Compound  Functional  Distance to the nearest Ir atom (at its lowest site) [Å]  Height above the clean surface's outermost atom (at its lowest site) [Å]  Bader charge (at its lowest site) [e]  Magnitude of its Hirshfeld spin moment (at its lowest site) [μB]
Rh/Ir(110) (single adatom)  PBEsol  2.53  1.29  0.01  0.00